First-principles data

r²SCAN+rVV10 predicts that a ferroelectric o-phase (Pca21) ZrO2 (111) layer between two grounded Ru (0001) contacts (6 cation planes thick, hcp Ru strained to fit the film, abrupt single-domain model, polarization counted from cubic fluorite, with 1 O added for each outermost cation at its top interface, polarized away from the top interface) (remark: not checked against measurements) has a zero-field OOP polarization of the mid-film geometry (ref. cubic fluorite) of 23.2 μC/cm2, a dielectric displacement at the film centre of 21.3 μC/cm2, a perpendicular strain ε_⊥ at the centre of the film, measured from bulk with the same in-plane lattice of 0.2 % and an average out-of-plane polar cation–anion displacement in the bulk of 0.17 Å.

r²SCAN+rVV10 predicts that a tetragonal PbZr0.5Ti0.5O3(001) thin film (space group P4mm) with copper (001) top and bottom electrodes shorted together (16 cation planes thick, ending in (Zr,Ti)O2 below and PbO above, ordered alloy, fcc Cu strained to fit the film, single domain, polarized away from the top interface) (remark: not checked against measurements; an interface reacted) has a normal component of the zero-field polarisation for the structure at the film's mid-thickness of 80.9 μC/cm2, a dielectric displacement at the film centre of 79.8 μC/cm2 and a perpendicular strain ε_⊥ at the centre of the film, measured from bulk with the same in-plane lattice of -0.3 %.

r²SCAN+rVV10 gives a wurtzite Al0.67Sc0.33N(0001) film sandwiched between Ti-terminated TiN(111) electrodes under short-circuit conditions (8 cation planes thick, ordered alloy with zigzag chains of the minority cation, rock-salt TiN strained to the film, abrupt single-domain model, Mo replacing the metal in the electrode's first plane at the top interface, P pointing toward the top interface) (remark: not checked against measurements; the electrode is strained by up to 5.6%) an out-of-plane zero-field polarization of the structure at the film center, relative to the layered hexagonal phase of 111.9 μC/cm2, a dielectric displacement at the film centre of 114.8 μC/cm2 and a perpendicular strain ε_⊥ at the centre of the film, measured from bulk with the same in-plane lattice of 0.7 %.

r²SCAN+rVV10 gives a tetragonal KNbO3(001) thin film (space group P4mm) with platinum (001) top and bottom electrodes shorted together (t_FE = 16 cation layers, NbO2 bottom termination, KO top termination, fcc Pt strained to the FE lattice, sharp interfaces, single domain, P↑ (spontaneously flipped from P↓)) (remark: not checked against measurements; a band edge is near the Fermi level in r2SCAN+rVV10, so carriers may spill into the film) a normal component of the zero-field polarisation for the structure at the film's mid-thickness of 37.9 μC/cm2 and a dielectric displacement at the film centre of 38.0 μC/cm2.